Q: What does r²SCAN give for InAl2N3 (No. 186)?
A: The density is 4.84 g/cm³, the energy above competing phases is 115 meV/atom and the cohesive energy is 5.00 eV/atom.

Task: estimate the r²SCAN result for U2Tc (No. 65).
Answer: density 16.93 g/cm³, energy above competing phases 141 meV/atom, cohesive energy 5.70 eV/atom and states at Fermi level 1.54 per eV per atom

Task: estimate the HSE06 result for LiNb2O5 (Cmmm).
Answer: density 4.50 g/cm³ and energy above competing phases 98 meV/atom

Q: What does r²SCAN give for LiCrTiO4 (P4322)?
A: The density is 3.97 g/cm³, the energy above competing phases is -12 meV/atom and the cohesive energy is 5.84 eV/atom.

Q: What does r2SCAN+rVV10 give for Bi3SbSe6 (Cm)?
A: The density is 7.09 g/cm³, the energy above competing phases is 5 meV/atom and the cohesive energy is 3.06 eV/atom.

Q: What does r2SCAN+rVV10 give for Ca6Zn23 (Fm-3m)?
A: The density is 5.75 g/cm³, the energy above competing phases is 23 meV/atom, the cohesive energy is 2.04 eV/atom and the states at Fermi level is 0.27 per eV per atom.

Q: What does r²SCAN give for SrZrSe3 (Pnma)?
A: The density is 5.26 g/cm³, the energy above competing phases is 12 meV/atom and the cohesive energy is 4.90 eV/atom.

Q: What does r²SCAN give for Hf2MoIn (No. 225)?
A: The density is 11.97 g/cm³, the energy above competing phases is 120 meV/atom, the cohesive energy is 5.34 eV/atom and the states at Fermi level is 0.52 per eV per atom.

Q: What does r2SCAN+rVV10 give for BaTe3 (barium tritelluride) (No. 113)?
A: The density is 6.14 g/cm³, the energy above competing phases is -9 meV/atom and the cohesive energy is 3.49 eV/atom.

Task: estimate the r²SCAN result for Pd4Pt4Bi (No. 139).
Answer: density 16.31 g/cm³, energy above competing phases 16 meV/atom, cohesive energy 4.69 eV/atom and states at Fermi level 0.97 per eV per atom

Q: What does r²SCAN give for MgCu2 Laves phase?
A: The density is 5.96 g/cm³, the energy above competing phases is -57 meV/atom, the cohesive energy is 3.29 eV/atom and the states at Fermi level is 0.39 per eV per atom.
Experiment gives it a density of 5.7924 g/cm³ (single crystal, 200 K).

Q: What does r2SCAN+rVV10 give for CsV5Se8 (No. 12)?
A: The density is 5.56 g/cm³, the energy above competing phases is 1 meV/atom, the cohesive energy is 4.45 eV/atom and the states at Fermi level is 0.23 per eV per atom.

Q: What does r2SCAN+rVV10 give for BSb (F-43m) (no spin)?
A: The density is 6.14 g/cm³ and the cohesive energy is 4.25 eV/atom.

Q: What does r²SCAN give for Sr3CuGa2 (No. 15)?
A: The density is 4.29 g/cm³, the energy above competing phases is 43 meV/atom, the cohesive energy is 2.81 eV/atom and the states at Fermi level is 0.71 per eV per atom.

Q: What does r²SCAN give for KPd5Sb3 (No. 63)?
A: The density is 8.06 g/cm³, the energy above competing phases is -15 meV/atom, the cohesive energy is 3.73 eV/atom and the states at Fermi level is 0.38 per eV per atom.

Q: What does r²SCAN give for rocksalt lutetium monosulfide?
A: The density is 8.92 g/cm³, the energy above competing phases is -16 meV/atom, the cohesive energy is 5.71 eV/atom and the states at Fermi level is 0.41 per eV per atom.

Q: What does r²SCAN give for SrAg (No. 62)?
A: The density is 5.14 g/cm³, the energy above competing phases is -34 meV/atom, the cohesive energy is 2.62 eV/atom and the states at Fermi level is 0.57 per eV per atom.
When SrAg (orthorhombic, Pnma) is measured, the density is 5.13 g/cm³ (X-ray diffraction).

Q: What does r²SCAN give for Hf3Zr2Si4 (No. 14)?
A: The density is 8.52 g/cm³, the energy above competing phases is -13 meV/atom, the cohesive energy is 6.38 eV/atom and the states at Fermi level is 0.49 per eV per atom.

Q: What does r2SCAN+rVV10 give for CdGaSbSe (No. 160)?
A: The density is 5.59 g/cm³ and the cohesive energy is 2.92 eV/atom.

Task: estimate the r2SCAN+rVV10 result for Ag2HgSe2 (No. 12).
Answer: density 7.77 g/cm³, energy above competing phases 28 meV/atom and cohesive energy 2.65 eV/atom

Q: What does r2SCAN+rVV10 give for LaTiSb3 (No. 57)?
A: The density is 6.90 g/cm³, the energy above competing phases is 6 meV/atom, the cohesive energy is 4.39 eV/atom and the states at Fermi level is 0.42 per eV per atom.

Q: What does r²SCAN give for TaMnIr2 (No. 225)?
A: The density is 16.78 g/cm³, the energy above competing phases is 55 meV/atom, the cohesive energy is 6.90 eV/atom and the states at Fermi level is 0.39 per eV per atom.

Task: estimate the r2SCAN+rVV10 result for GdInBr6 (No. 5).
Answer: density 4.74 g/cm³, energy above competing phases 28 meV/atom and cohesive energy 3.51 eV/atom

Q: What does r²SCAN give for beta-trigermanium tetranitride (No. 176)?
A: The density is 5.27 g/cm³, the energy above competing phases is -155 meV/atom and the cohesive energy is 4.56 eV/atom.
Experiment gives Ge3N4 (rhombohedral, R-3) a density of 5.25 g/cm³ (pycnometry).

Task: estimate the r2SCAN+U result for CaAs2O6 (P-31m) (no spin).
Answer: density 4.59 g/cm³

Q: What does r²SCAN give for Tm7Ta8AuC16 (No. 2)?
A: The density is 12.35 g/cm³, the energy above competing phases is 169 meV/atom and the states at Fermi level is 0.21 per eV per atom.

Q: What does r2SCAN+U give for Rb2NiO2 (No. 139)?
A: The density is 3.85 g/cm³ and the energy above competing phases is -57 meV/atom.

Task: estimate the r2SCAN+rVV10 result for AgGe3S8F48 (C2/m).
Answer: density 2.95 g/cm³, energy above competing phases 87 meV/atom and cohesive energy 3.33 eV/atom

Task: estimate the r2SCAN+rVV10 result for In24CrSi11S36 (P1).
Answer: density 3.96 g/cm³, energy above competing phases 105 meV/atom and cohesive energy 3.78 eV/atom

Task: estimate the r²SCAN result for LiHf27Zr26N54 (No. 2).
Answer: density 10.36 g/cm³, energy above competing phases 44 meV/atom, cohesive energy 7.28 eV/atom and states at Fermi level 0.30 per eV per atom

Q: What does r2SCAN+rVV10 give for LaMnC (No. 134)?
A: The density is 6.00 g/cm³, the energy above competing phases is 56 meV/atom, the cohesive energy is 5.32 eV/atom and the states at Fermi level is 0.40 per eV per atom.

Task: estimate the r2SCAN+rVV10 result for LiSn4Se5 (No. 87).
Answer: density 5.82 g/cm³, energy above competing phases 30 meV/atom, cohesive energy 3.49 eV/atom and states at Fermi level 0.32 per eV per atom